Within ωB97X-D3(BJ), MoI4 + CH3CH(CH3)OH → Mo(CH3CH(CH3)O)I3 + HI (protonolysis, gas phase) is found to have a Mo-O distance (new bond, first product) of 1.82 Å, a Mayer bond order (MBO) of the newly formed Mo–O bond in the first product of 1.07, a Hirshfeld atomic charge of molybdenum in product 1 of 0.48 e, a r(H–I) for the bond formed in the second product of 1.61 Å and a MBO(H–I) for the new bond in the second product of 0.99.